Calculated properties

crystal, space group, method, remark, effective mass of electrons [mₑ]
PbGaAlS4, P4/nbm, r2SCAN+rVV10+SOC, -, 0.27
NaAuBaTeSe, P2, DFT-r2SCAN, -, 0.46
NaK2AgO2, I4/mmm, DFT-r2SCAN, -, 0.83
RbPtO6Cl, P312, DFT-r2SCAN, doubtful, 1.62
Ba6Te2S3Se, C2, DFT-r2SCAN, doubtful, 0.43
AlInGa2S4Se2, P1, DFT (LDA), -, 0.16
AgCd2GaTe4, Pmn21, DFT-PBEsol, -, 0.05
In4AlAs5, I-4, DFT-r2SCAN, -, 0.04
MgAl2Se4, I-4, vdW-DF3-opt2, -, 0.21
In2GaAl3P6, C222, DFT-r2SCAN, -, 0.42
La2Mn2O3S2, I4/mmm, DFT-r2SCAN, -, 0.75
RbLiMgSe2, I-4m2, DFT-r2SCAN, -, 0.25